1. otherwise clean GaAs(111)B-2×2, reaction C2H5* → H* + C2H4(g) (β-hydride elimination; the group's β H atom goes to a surface As atom that is bonded to its site) at two atoms of one trimer (As-C2H5 and bare As), 1.66 nm² cell: r2SCAN+rVV10 (remark: other bonds change too; the saddle covers only part of the step; the surface rearranged as it relaxed) d(H–As) at the TS (bond formed) 1.72 angstrom, transition-state interatomic distance of the C–H bond broken in the reaction 1.49 angstrom, TS bond length of the shorter of the two As–C bonds that are cleaved 3.55 angstrom, R(As-C) in the transition-state geometry, longer of the two bonds broken 3.90 angstrom, lower bound on ν$_{imag}$ at the transition state 1140 cm-1